DFT results

Compound  Symmetry  Functional  Remark  ΔHf [eV atom⁻¹]
AlAuS3Sr  Cmcm  DFT (PBEsol)  -  -1.05
C2GeSi7  R3m  AM05  doubtful: it includes the strain energy of another functional's geometry  0.32
MgZn3Ge2O8  R-3m  SevenNet-l3i5 (machine-learned potential)  -  -1.70
WNi3  P63/mmc  DFT (PBEsol)  -  -0.07
AlRh3Sr2  R-3m  hybrid DFT (HSE06)  doubtful: it includes the strain energy of another functional's geometry  -0.57
STe5W3  Cm  rVV10  -  -0.11
PtRh2Ru  I4/mmm  MACE-MPA-0 (machine-learned potential)  -  0.00
Ga3PtTa2  R-3m  DFT (r2SCAN)  -  -0.41
Sc3TiZn4  P4/mmm  DFT (PBEsol)  -  -0.32
F6RaSn  R-3  PET-MAD-S 1.6 (machine-learned potential)  -  -3.41
CaIrSi3  I4mm  DFT (r2SCAN)  -  -0.66
Ti4AlAg3  I4/mmm  RPA@r²SCAN  -  -0.01